| formula | space group | method | remark | result |
|---|---|---|---|---|
| monoclinic FeCuLa2O6 | No. 14 | r2SCAN+U | - | largest atom-resolved magnetic moment 3.76 μ_B; magnetisation μ0M 0.29 T; energy gain of the FM state over the most stable alternative spin configuration -221 meV per magnetic atom |
| cubic Be32Co5Fe10Sc | No. 216 | r²SCAN | - | largest atom-resolved magnetic moment 2.70 μ_B; magnetisation μ0M 0.85 T; Fermi-level spin polarization magnitude 6 %; energy gain of the FM state over the most stable alternative spin configuration 48 meV per magnetic atom |
| monoclinic Co2MgY | No. 10 | r²SCAN | - | largest atom-resolved magnetic moment 1.91 μ_B; magnetisation μ0M 0.51 T; Fermi-level spin polarization magnitude 21 %; energy gain of the FM state over the most stable alternative spin configuration 5 meV per magnetic atom |
| tetragonal Ca3O2 | No. 129 | r²SCAN | the magnetic order is undecided | largest atom-resolved magnetic moment 0.10 μ_B; magnetisation μ0M 0.01 T; Fermi-level spin polarization magnitude 50 % |
| tetragonal Co3Ce2P2N2 | No. 139 | r2SCAN+rVV10 | - | largest atom-resolved magnetic moment 1.38 μ_B; magnetisation μ0M 0.09 T; Fermi-level spin polarization magnitude 52 % |
| orthorhombic PtRh5Co4 | No. 38 | r²SCAN | - | largest atom-resolved magnetic moment 2.24 μ_B; magnetisation μ0M 1.13 T; Fermi-level spin polarization magnitude 35 %; energy gain of the FM state over the most stable alternative spin configuration 64 meV per magnetic atom |
| tetragonal RhRuV2As2 | No. 115 | r²SCAN | - | largest atom-resolved magnetic moment 0.68 μ_B; magnetisation μ0M 0.12 T; Fermi-level spin polarization magnitude 100 %; energy gain of the FM state over the most stable alternative spin configuration 20 meV per magnetic atom |
| PtIr2O6 | P42/mnm | r²SCAN | - | largest atom-resolved magnetic moment 0.28 μ_B; magnetisation μ0M 0.17 T; Fermi-level spin polarization magnitude 16 %; energy gain of the FM state over the most stable alternative spin configuration 4 meV per magnetic atom |
| trigonal NbInBiTe5 | No. 143 | r2SCAN+rVV10 | the magnetic order is undecided | largest atom-resolved magnetic moment 0.35 μ_B; magnetisation μ0M 0.02 T; Fermi-level spin polarization magnitude 8 %; energy gain of the FM state over the most stable alternative spin configuration 0.0 meV per magnetic atom |
| monoclinic Al3Ti5Ba | No. 11 | r²SCAN | - | largest atom-resolved magnetic moment 0.93 μ_B; magnetisation μ0M 0.00 T; Fermi-level spin polarization magnitude 0.00 %; energy gain of the FM state over the most stable alternative spin configuration -15 meV per magnetic atom |
| monoclinic TiCrO4 | No. 9 | r2SCAN+U | - | largest atom-resolved magnetic moment 1.91 μ_B; magnetisation μ0M 0.39 T; Fermi-level spin polarization magnitude 100 %; energy gain of the FM state over the most stable alternative spin configuration 17.4 meV per magnetic atom |
| triclinic VAu2Sb | No. 2 | r2SCAN+rVV10 | - | largest atom-resolved magnetic moment 2.41 μ_B; magnetisation μ0M 0.00 T; Fermi-level spin polarization magnitude 0.00 %; energy gain of the FM state over the most stable alternative spin configuration -119 meV per magnetic atom |